Simulation summary

When a neutral Ca-on-Ir antisite defect (CaIr) in ordered Ba0.5Ca0.5IrN [#115] (vs. pure elements, 24 atoms/cell) is calculated with r2SCAN+D3(BJ)-ATM+SOC (remark: doubtful: it includes the strain energy of another functional's geometry), the formation energy is 0.71 eV.
When a neutral Mn-on-P antisite defect (Mn_P) in MnVP2O8F2 [#2] (vs. pure elements, 28 atoms/cell) is calculated with hybrid DFT (HSE06) (remark: doubtful: it includes the strain energy of another functional's geometry), the formation energy is 5.08 eV.
We ran TM on a neutral O interstitial (O_i) in La3Co2Sn7 [#10] (vs. pure elements, 24 atoms/cell) (remark: doubtful: it includes the strain energy of another functional's geometry) and found that its formation energy is -3.59 eV.
When a neutral vacant Zn site (VZn) in RhCoZnAl [#216] (vs. pure elements, 32 atoms/cell) is calculated with AM05 (remark: doubtful: it includes the strain energy of another functional's geometry), the formation energy is 2.78 eV.
We ran DFT (r2SCAN) on a neutral vacant S site (VS) in LaYSeS [#160] (vs. pure elements, 28 atoms/cell) and found that its formation energy is 5.14 eV.
When a neutral vacant Ca site (VCa) in Ca3Ni4Si4 [#217] (vs. pure elements, 33 atoms/cell) is calculated with hybrid DFT (HSE06) (remark: doubtful: it includes the strain energy of another functional's geometry), the formation energy is 2.28 eV.
We ran hybrid DFT (HSE06) on a neutral vacant Al site (VAl) (11-fold site) in BaPt4Al6 [#187] (vs. pure elements, 33 atoms/cell) (remark: doubtful: it includes the strain energy of another functional's geometry) and found that its formation energy is 2.67 eV.
We ran hybrid DFT (HSE06) on a neutral vacant Al site (VAl) (site 4 of 5) in ordered AlP0.2As0.4Sb0.4 [#160] (vs. pure elements, 70 atoms/cell) (remark: doubtful: it includes the strain energy of another functional's geometry) and found that its formation energy is 4.53 eV.